Simulation summary

In3IrPd2 in Cmmm by r2SCAN → intraband plasma frequency 5.02 eV, root-mean-square Fermi velocity 6.21 ×10⁵ m/s, product of resistivity and mean free path 13.4 ×10⁻¹⁶ Ω m², minimum plasma frequency 4.58 eV, highest plasma frequency ωp in any direction 5.57 eV, resistivity × MFP along the best axis 11.1 ×10⁻¹⁶ Ω m²